1. TaRuO4 (space group Cmmm): LAK near-Fermi-level density of states (DOS, window half-width ≈ 0.2 eV) 0.271 states/eV per atom, spin polarization ratio near the Fermi energy -83.60 %, maximum site-projected spin moment 0.782 μB
2. Ta2S5 (space group Cmmm): vdW-DF near-Fermi-level density of states (DOS, window half-width ≈ 0.2 eV) 0.618 states/eV per atom
3. CoNiAl3 (space group R3m), -2% biaxial strain in the (0001) plane: GGA-PBEsol near-Fermi-level density of states (DOS, window half-width ≈ 0.2 eV) 0.895 states/eV per atom, spin polarization ratio near the Fermi energy -46.22 %, maximum site-projected spin moment 1.138 μB, strain energy E_s 5.430 meV atom⁻¹, average in-plane normal stress (+ tensile, − compressive) -3.460 GPa
4. Cs (space group Im-3m): GGA-PBEsol near-Fermi-level density of states (DOS, window half-width ≈ 0.2 eV) 1.266 states/eV per atom, avg. Fermi velocity v_F 5.363 10⁵ m/s
5. PbGe (space group P6_3mc), on the lattice of SnGe: r²SCAN near-Fermi-level density of states (DOS, window half-width ≈ 0.2 eV) 0.080 states/eV per atom
6. MnFeCo2Ni4 (space group P-4m2): r²SCAN near-Fermi-level density of states (DOS, window half-width ≈ 0.2 eV) 0.694 states/eV per atom, spin polarization ratio near the Fermi energy -57.89 %, maximum site-projected spin moment 3.564 μB
7. ZrNbN2 (space group P-6m2): WC+SOC near-Fermi-level density of states (DOS, window half-width ≈ 0.2 eV) 0.378 states/eV per atom, avg. Fermi velocity v_F 4.288 10⁵ m/s
8. Cr3Co3Ir2 (space group P-6m2), +1.6% biaxial strain in the (0001) plane: r²SCAN near-Fermi-level density of states (DOS, window half-width ≈ 0.2 eV) 1.042 states/eV per atom, strain energy E_s 11.06 meV atom⁻¹, average in-plane normal stress (+ tensile, − compressive) 9.042 GPa
9. NbWS2Se2, 2D slab: r2SCAN+rVV10 near-Fermi-level density of states (DOS, window half-width ≈ 0.2 eV) 0.565 states/eV per atom
10. ZnCdW2O6 (space group R32), -4.5% biaxial strain in the (0001) plane: GGA-PBEsol near-Fermi-level density of states (DOS, window half-width ≈ 0.2 eV) 0.477 states/eV per atom, strain energy E_s 24.10 meV atom⁻¹, average in-plane normal stress (+ tensile, − compressive) -5.034 GPa
11. InVP2Cl2 (space group P-6m2): DFT-LDA near-Fermi-level density of states (DOS, window half-width ≈ 0.2 eV) 0.730 states/eV per atom
12. HfTiSi2 (space group P21/m): DFT-LDA near-Fermi-level density of states (DOS, window half-width ≈ 0.2 eV) 0.284 states/eV per atom
13. Ga4SeTe5 (space group Cm), at 4 GPa: r2SCAN+D3(BJ) near-Fermi-level density of states (DOS, window half-width ≈ 0.2 eV) 0.217 states/eV per atom
14. B11 TiAu (space group P4/nmm): GGA-PBE near-Fermi-level density of states (DOS, window half-width ≈ 0.2 eV) 0.537 states/eV per atom
15. BaAu4Sb2 (space group R-3m): RPBE+D3 near-Fermi-level density of states (DOS, window half-width ≈ 0.2 eV) 0.248 states/eV per atom
16. Ag2CuSn (space group Fm-3m): rev-vdW-DF2 near-Fermi-level density of states (DOS, window half-width ≈ 0.2 eV) 0.228 states/eV per atom, avg. Fermi velocity v_F 11.41 10⁵ m/s
17. cubic ZrN: rev-vdW-DF2 near-Fermi-level density of states (DOS, window half-width ≈ 0.2 eV) 0.339 states/eV per atom, avg. Fermi velocity v_F 10.05 10⁵ m/s
18. WO2 (space group P42/mnm), on the lattice of SnO2: GGA-PBE near-Fermi-level density of states (DOS, window half-width ≈ 0.2 eV) 0.837 states/eV per atom
19. MoCo2Al (space group P4/mmm), on the lattice of TiCo2Al: GGA-PBEsol near-Fermi-level density of states (DOS, window half-width ≈ 0.2 eV) 0.821 states/eV per atom, avg. Fermi velocity v_F 2.361 10⁵ m/s, spin polarization ratio near the Fermi energy 51.49 %, elastic stiffness coefficient c11 430.9 GPa, elastic stiffness coefficient c12 127.3 GPa, elastic stiffness coefficient c13 233.8 GPa
20. PdAs2 (space group I4/mmm), +2.4% biaxial strain in the (001) plane, other dimensions held: PBE+D3(BJ) near-Fermi-level density of states (DOS, window half-width ≈ 0.2 eV) 0.425 states/eV per atom, avg. Fermi velocity v_F 7.693 10⁵ m/s, strain energy E_s 12.79 meV atom⁻¹, average in-plane normal stress (+ tensile, − compressive) 4.719 GPa
21. BaCaAl7Ga (space group P2): GGA-PBE near-Fermi-level density of states (DOS, window half-width ≈ 0.2 eV) 0.251 states/eV per atom
22. Ag2Cu3NiSn2 (space group Amm2), -1% biaxial strain in the (001) plane: LAK near-Fermi-level density of states (DOS, window half-width ≈ 0.2 eV) 0.362 states/eV per atom
23. TaPd (space group P4/nmm): GGA-PBE near-Fermi-level density of states (DOS, window half-width ≈ 0.2 eV) 0.551 states/eV per atom, avg. Fermi velocity v_F 4.467 10⁵ m/s, direction-averaged ω_p 4.808 eV, Drude plasma frequency for light polarized in the basal plane 5.261 eV, ω_p ∥ c 3.744 eV, ρ_0λ averaged over transport directions 11.86 10⁻¹⁶ Ω m²
24. CuVSSe (space group Pmm2), -1% biaxial strain in the (001) plane: GGA-PBEsol near-Fermi-level density of states (DOS, window half-width ≈ 0.2 eV) 0.423 states/eV per atom, avg. Fermi velocity v_F 2.513 10⁵ m/s, spin polarization ratio near the Fermi energy 99.70 %, maximum site-projected spin moment 1.810 μB, strain energy E_s 0.925 meV atom⁻¹, average in-plane normal stress (+ tensile, − compressive) -0.704 GPa
25. Tl2OsCl3Br3 (space group Fmm2): GGA-PBEsol near-Fermi-level density of states (DOS, window half-width ≈ 0.2 eV) 0.495 states/eV per atom, spin polarization ratio near the Fermi energy -94.25 %, maximum site-projected spin moment 1.246 μB
26. Al (space group Fm-3m): LDA+SOC near-Fermi-level density of states (DOS, window half-width ≈ 0.2 eV) 0.401 states/eV per atom, avg. Fermi velocity v_F 15.18 10⁵ m/s
27. Hf6CO (space group P312): r²SCAN near-Fermi-level density of states (DOS, window half-width ≈ 0.2 eV) 0.315 states/eV per atom
28. L12 PdCu3 (space group Pm-3m), -1% biaxial strain in the (111) plane: r2SCAN+SOC near-Fermi-level density of states (DOS, window half-width ≈ 0.2 eV) 0.346 states/eV per atom, avg. Fermi velocity v_F 6.838 10⁵ m/s, strain energy E_s 2.484 meV atom⁻¹, average in-plane normal stress (+ tensile, − compressive) -3.187 GPa
29. 2H-Ag, -3.6% biaxial strain in the (0001) plane: r²SCAN near-Fermi-level density of states (DOS, window half-width ≈ 0.2 eV) 0.262 states/eV per atom, avg. Fermi velocity v_F 14.63 10⁵ m/s, average in-plane normal stress (+ tensile, − compressive) -8.651 GPa
30. MnFe3 (space group Cmmm): WC (remark: doubtful) near-Fermi-level density of states (DOS, window half-width ≈ 0.2 eV) 1.681 states/eV per atom, avg. Fermi velocity v_F 2.900 10⁵ m/s
31. VS2, sheet: r²SCAN near-Fermi-level density of states (DOS, window half-width ≈ 0.2 eV) 0.311 states/eV per atom, spin polarization ratio near the Fermi energy -0.51 %, maximum site-projected spin moment 0.976 μB
32. TiVCSi (space group R3m): r²SCAN near-Fermi-level density of states (DOS, window half-width ≈ 0.2 eV) 0.793 states/eV per atom, avg. Fermi velocity v_F 2.889 10⁵ m/s